Calculated properties

formula & space group & case & functional & result \\
\hline
GaAlN2 & P3m1 & uniaxial ε_[0001] = +1.5%, ε_⊥ = 0 & HSE06@PBE & calculated energy band gap 3.66 eV \\
Mg2HfZrO6 & P4/mmm & - & DFT (PBEsol) & min. optical phonon freq. at Γ (imag. as negative) -255.9 1/cm \\